At the scalar-relativistic MP2 level, a pair of neutral Cd and Hf atoms in vacuum (spin treatment: unrestricted, state: lowest found) (remark: unlike r2SCAN's) shows a net number of unpaired spins at a separation of 2 Å of 2.
According to scalar-relativistic r²SCAN, a pair of neutral Li and Lu atoms in vacuum (spin treatment: unrestricted, state: lowest found) has a net number of unpaired spins at a separation of 1.5 Å of 2, a net number of unpaired spins at a separation of 1.6 Å of 2, a net number of unpaired spins at a separation of 1.8 Å of 2, a net number of unpaired spins at a separation of 2 Å of 2, a net number of unpaired spins at a separation of 2.2 Å of 2 and a net number of unpaired spins at a separation of 2.4 Å of 2.
According to scalar-relativistic ωB97M-V, a pair of neutral As and Y atoms in vacuum (spin treatment: unrestricted, state: lowest found) (remark: unlike r2SCAN's) has a net number of unpaired spins at a separation of 1.4 Å of 0.00.
According to scalar-relativistic r²SCAN, an isolated pair of neutral He and In atoms (lowest electronic state found, spin-unrestricted) has a net number of unpaired spins at a separation of 1.3 Å of 1, a net number of unpaired spins at a separation of 1.4 Å of 1, a net number of unpaired spins at a separation of 1.5 Å of 1, a net number of unpaired spins at a separation of 1.6 Å of 1, a net number of unpaired spins at a separation of 1.8 Å of 1 and a net number of unpaired spins at a separation of 2 Å of 1.
According to scalar-relativistic CCSD(T), a pair of neutral Y and Cs atoms in vacuum (spin treatment: unrestricted, state: lowest found) (remark: unlike r2SCAN's) has a net number of unpaired spins at a separation of 0.6 Å of 2, a net number of unpaired spins at a separation of 1.1 Å of 0.00, a net number of unpaired spins at a separation of 1.4 Å of 2, a net number of unpaired spins at a separation of 1.5 Å of 2 and a net number of unpaired spins at a separation of 1.6 Å of 2.
According to scalar-relativistic r²SCAN, an isolated pair of neutral Ne and Ru atoms (lowest electronic state found, spin-unrestricted) has a net number of unpaired spins at a separation of 0.2 Å of 2, a net number of unpaired spins at a separation of 0.25 Å of 2, a net number of unpaired spins at a separation of 0.3 Å of 2, a net number of unpaired spins at a separation of 0.35 Å of 2, a net number of unpaired spins at a separation of 0.4 Å of 2 and a net number of unpaired spins at a separation of 0.45 Å of 2.
According to scalar-relativistic r²SCAN, a pair of neutral V and Rb atoms in vacuum (spin treatment: unrestricted, state: lowest found) has a net number of unpaired spins at a separation of 0.25 Å of 0.00, a net number of unpaired spins at a separation of 0.3 Å of 2, a net number of unpaired spins at a separation of 0.35 Å of 2, a net number of unpaired spins at a separation of 0.4 Å of 2, a net number of unpaired spins at a separation of 0.45 Å of 2 and a net number of unpaired spins at a separation of 0.5 Å of 2.
At the scalar-relativistic r²SCAN level, a pair of neutral B and W atoms in vacuum (spin treatment: unrestricted, state: lowest found) (remark: spin-contaminated, so the true ground state's may differ) shows a net number of unpaired spins at a separation of 1.3 Å of 1, a net number of unpaired spins at a separation of 1.4 Å of 1 and a net number of unpaired spins at a separation of 1.5 Å of 1.